Simulation summary

Within LDA, O in Cmcm is found to have a lowest zone-centre optic mode frequency (negative when imaginary) of 114.3 cm^-1.
Within HSE06, rock-salt InN in Fm3̄m (ε_[110] = +1.5%, uniaxial) is found to have a lowest zone-centre optic mode frequency (negative when imaginary) of 251.0 cm^-1.
BeZnCd₄S₆ in Cm was studied in PBEsol, where its lowest zone-centre optic mode frequency (negative when imaginary) equals 50.21 cm^-1, its average high-frequency dielectric constant equals 6.101 and its n∞ (orientational average) equals 2.470.
Within PET-MAD-S 1.6 (machine-learned potential), PbZn4Se3Te2 in R3m is found to have a lowest zone-centre optic mode frequency (negative when imaginary) of -25.95 cm^-1.